Simulation summary

[r²SCAN] monoclinic Sr2ZnAl3 (Cm): magnetic moment = 0.0 μB per atom
[r²SCAN] monoclinic AgTa3O8 (P2_1/c): density = 8.64 g/cm³, energy relative to competing phases = 14 meV atom⁻¹, E_coh = 6.85 eV atom⁻¹